Simulation summary

formula	space group	system	theory	Fermi contact hyperfine coupling a_iso of ¹⁷O [MHz]	A_dip(¹⁷O) (A∥ = A_iso + 2A_dip) [MHz]	electric quadrupole interaction constant eQV_zz/h of O-17 [MHz]	EFG asymmetry (Vxx − Vyy)/Vzz	net spin within the atom's Voronoi cell [electrons]	s-projected spin magnetization within the atom's PAW sphere [electrons]
α-quartz SiO2	P3221	Zr on Si's site next to a vacancy of O, charge -1, spin 1/2, about C1 symmetry, nucleus: O with 2 Si at 1.59 to 1.68 Å, 3.81 Å from the atom with the most spin	DFT-HSE06	-16.2	-1.61	-5.03	0.29	0.015	0.002